r2SCAN+rVV10, harmonic gives ordered RbBaSb₀.₅P₀.₅ in Cmm2, #35 (element: Ba) an RMS displacement of Ba along one axis at 298 K (r2SCAN+rVV10) of 0.154 Å.
r2SCAN+rVV10, harmonic predicts that Ba₂KOPSrTe in Imm2, #44 (element: Ba) has an RMS displacement of Ba along one axis at 298 K (r2SCAN+rVV10) of 0.152 Å.